| Crystal | Case | Functional | Remark | Initial-state In 1s binding-energy shift (relative to its element's mean in the defect-free film) [eV] | Initial-state In 1s binding-energy shift (relative to the same atom without the defect) [eV] |
|---|---|---|---|---|---|
| amorphous InGaZnO$_4$ quenched at 270 K/ps | In atom (bonded to 6 O; 3.54 Å from the defect) at interstitial H (charge -1; as H on metal; nearest metals Ga at 1.7 Å, Zn at 1.8 Å, Zn at 2.6 Å, In at 3.0 Å and Ga at 3.1 Å) | DFT-r2SCAN | not checked against measurements; a learned potential made the glass; usually not the lowest form at this charge; without the cell's charged background, about 0.2 eV higher per unit of positive charge; with the core hole its sign may differ | -0.28 | -0.03 |